{"formula": "Ca2Zn2Si3", "sg": "Cmcm, no. 63", "xc": "DFT (r2SCAN)", "mean imaginary dielectric constant ε₂ due to interband transitions at wavelengths of 800 to 2500 nm": 20}
{"formula": "BaSrMgSb2", "sg": "Cmc2_1, no. 36", "xc": "hybrid DFT (HSE06)", "calculated lowest direct bandgap [eV]": 1.25, "calculated SOC-corrected band gap [eV]": 0.87, "calculated min. direct gap (incl. SOC) [eV]": 1.18}